Computed values

Q: What does DFT (r2SCAN) give for an O atom (neighbours Ga at 1.82 Å (which has 4 O), Zn at 1.89 Å (4 O), Zn at 1.92 Å (4 O); 3.0 Å from the defect) at an O vacancy (charge +1; the missing O was bonded to 1 Ga and 2 Zn; nearest metals Zn at 1.8 Å, Ga at 1.8 Å, Ga at 2.8 Å, Zn at 2.9 Å and Zn at 3.4 Å) in amorphous In-Ga-Zn-O (In:Ga:Zn = 1:3:6) (remark: a learned potential made the glass; it may ionize in a larger cell; this form is never the stable one in HSE06)?
A: The local s spin magnetization inside the PAW sphere is 0.003 electrons and the α minus β p-electron population in the atom's PAW sphere is 0.037 electrons.

Task: estimate the r2SCAN+rVV10 result for an isolated Mn adatom on Cu(100).
Answer: minimum adatom–Cu distance at the TS of the lowest-barrier hop 2.40 Å, zTS − z_top(clean) for the lowest-barrier hop 1.96 Å, Bader partial charge at the lowest-barrier hop's transition state 0.52 e and abs(ms) of the adatom from Hirshfeld partitioning, saddle point of the lowest-barrier hop 5.01 μB